Calculations on CH3CH(CH)NC(CH3)NCH(CH2)CH3* on Co(0001) with rev-vdW-DF2 yield a shortest adsorbate-to-substrate C–Co bond distance of 1.91 Å, a shortest adsorbate-to-substrate N–Co bond distance of 1.96 Å, a shortest adsorbate-to-substrate H–Co bond distance of 1.80 Å, a longest C-C bond length in the adsorbate of 1.54 Å, a maximum C–N bond distance in the adsorbate of 1.49 Å and an intramolecular C–H bond length of the adsorbed species of 1.15 Å.
With rev-vdW-DF2, we obtain for CCC/CoAl(110) with mixed Al/Co termination (remark: the program warned about an electronic state) a shortest adsorbate-to-substrate C–Co bond distance of 1.86 Å, a shortest adsorbate-to-substrate C–Al bond distance of 2.15 Å and a r(C–C) within the adsorbate of 1.35 Å.